Simulation summary

| Compound | Symmetry | System | Method | Remark | Principal ¹⁷O hyperfine value (smallest in size) [MHz] | Principal ¹⁷O hyperfine value (middle in size) [MHz] | Principal ¹⁷O hyperfine value (largest in size) [MHz] | Core-polarization part of the isotropic ¹⁷O hyperfine coupling [MHz] |
|---|---|---|---|---|---|---|---|---|
| alpha-Al2O3 | R-3c | interstitial Ru, charge -1, spin 1/2, about C1 symmetry, nucleus: O with 3 Al at 1.80 to 1.97 Å, 2.77 Å from the atom with the most spin | HSE06 hybrid DFT | this charge is never the stable one | -76.1 | -76.3 | -99.6 | 4.88 |
| HfO2 | Pca21 | C on O's site next to Ta on Hf's site, charge 0, spin 1/2, on the O site with 3 Hf at a mean 2.10 Å, about C1 symmetry, nucleus: O with 2 Hf at 2.05 to 2.16 Å and 1 Ta at 2.11 Å, 2.69 Å from the atom with the most spin | HSE06 hybrid DFT | this charge is never the stable one; the electron may be partly the host's own | -3.03 | -3.28 | -22.3 | 4.99 |
| monoclinic ZrO2 | - | Cl-Ge pair (Cl_O–Ge_Zr), charge 0, spin 1/2, on the O site with 3 Zr at a mean 2.09 Å, about C1 symmetry, nucleus: O with 1 Ge at 1.82 Å and 2 Zr at 2.06 to 2.17 Å, 1.82 Å from the atom with the most spin | HSE06 hybrid DFT | this charge is never the stable one | -24.3 | -24.6 | -50.1 | 6.43 |
| cubic Y2O3 | No. 206 | Al-Al pair (Al_Y–Al_Y), charge -1, spin 1/2, on the Y site with 6 O at a mean 2.28 Å and the Y site with 6 O at a mean 2.28 Å, about C1 symmetry, nucleus: O with 1 Al at 1.86 Å and 3 Y at 2.37 to 2.40 Å, 2.4 Å from the atom with the most spin | HSE06 hybrid DFT | - | -16.9 | -17.5 | -23.9 | 0.86 |